Computed values

crystal, case, method, remark, "energy of adsorption, negative when adsorption is favorable [eV]"
Al(NMe2)3 adsorbed on amorphous SiO2 with 4.1 OH per nm², "undissociated, 0.69 molecules/nm²", ωB97M-V//r²SCAN+rVV10, "the same calculation in r2SCAN+rVV10 missed its lab check; one small patch, and a learned potential made the glass; counts from the monomer, though the vapour can be largely dimers; the surface is metastable, as it has a lower form; at best metastable, as a reacted form is lower in r2SCAN+rVV10", -1.59